Calculated properties

* SrAg2GeS4 (space group I-42m): r2SCAN calculated density 4.64 g/cm3, cohesive energy per atom 3.78 eV per atom; vs experiment: density = 4.688 g/cm³ (tetragonal, calculated from X-ray cell)
* LaScPd2BiSb (space group No. 115): r2SCAN calculated density 8.18 g/cm3, energy relative to competing phases 62 meV per atom, cohesive energy per atom 4.56 eV per atom